First-principles data

1. hydroxylated α-Al2O3(0001), with 15.3 bridging OH per nm², F atom (in F5Mo; bonded to Mo; accepting an H bond from O; one of 4 alike) of the adsorbed product of the step O-H* + MoF6 → O-MoF5* + HF, coverage 0.73 per nm²: r2SCAN on r2SCAN+rVV10 geometries (remark: the product may have lower forms; less sure, as electrons probably drifted into a level that the hole pulls down) q_Bader(F) with the core hole (hole charge included) 0.03 e, extra electrons in the adsorbate's Bader volumes with the core hole relative to the ground state (overestimate of charge transfer) 0.27